Simulation summary

1. Pd on MgS-capped InP(110) (cap thickness: 2 atomic layers): GGA-PBEsol log₁₀ D(E_midgap) 13.39 per eV and cm², separation work 1.25 J/m^2
2. Ba1 O7 P2 Sr1 (space group #4): r2SCAN+rVV10 heat of formation -3.04 eV per atom